the first intermediate in the aqueous cleavage of the Si-O bond of SiF3-OB(OH)3⁻ (a cluster model of borosilicate glass) by HF with H3O⁺ (3 further explicit waters, etchant at 1 mol/L, its parts already together, associative path; at this point: adduct) was studied in ωB97M-V/SMD//B3LYP-D4, where its Wiberg bond index (WBI) for the Si-O bond to the departing group equals 0.72, its charge of the central Si in Knizia's intrinsic atomic orbital scheme equals 2.04 e and its leaving-oxygen IAO charge equals -0.90 e. an isolated pair of neutral Ga and Kr atoms (lowest electronic state found) was studied in scalar-relativistic r2SCAN, where its highest occupied molecular orbital energy at a separation of 3.25 Å equals -3.09 eV. Within r2SCAN-D4//PBE0-D3(BJ), the gas-phase reaction [V(vinyl)4]2 → 2 V(vinyl)4 (remark: not checked against measurements; a ground state's spin is unsure; a species has a lower, rearranged form) is found to have an enthalpy of dissociation at 298 K of 58.4 kJ mol⁻¹. Within rev-vdW-DF2, the band of the antisymmetric Si-C stretch of CH3 bonded to Si (mixed with the rock of CH3 bonded to Si; 2 modes per cell) at the reacting site after the step O-H* + SiMe3Cl → O-SiMe3* + HCl on OH-terminated α-Al2O3(0001) with 15.3 bridging OH nm⁻² (1.4 nm² cell) (remark: the product may have lower forms) is found to have a bond length averaged over the stretching bonds of 1.892 Å.